Simulation summary

Crystal; Space group; Case; Functional; Remark; Result
Sr2PdAuIn4; Amm2; -; r2SCAN; -; heat of formation -0.67 eV atom⁻¹
TiSnPtS6; P3m1; -; r2SCAN+rVV10; -; volume per atom 20.5 Å^3/atom
trigonal CdHgSTe; P3m1, no. 156; +1% biaxial strain in the (11-20) plane; LDA; -; calculated bandgap energy 0.00 eV
trigonal CsScMnCl6; P312, no. 149; -; HSE06; -; largest local spin magnetic moment μ_spin 4.581 Bohr magnetons
tetragonal K2NiCl5; I4mm, no. 107; on the lattice of Rb2NiCl5; HSE06; -; largest local spin magnetic moment μ_spin 0.969 Bohr magnetons
trigonal Li2TiBr6; P-31m, no. 162; -; r2SCAN-L; doubtful: it includes the strain energy of another functional's geometry; heat of formation -1.59 eV atom⁻¹
Fe3Pd8; C2/m; -; SevenNet-l3i5 (machine-learned potential); -; volume per atom 14.6 Å^3/atom
A15 Nb3Al; Pm-3n; at 1.5 GPa; r2SCAN+SOC; -; near-Fermi-level density of states (DOS, window half-width ≈ 0.2 eV) 1.470 states/eV per atom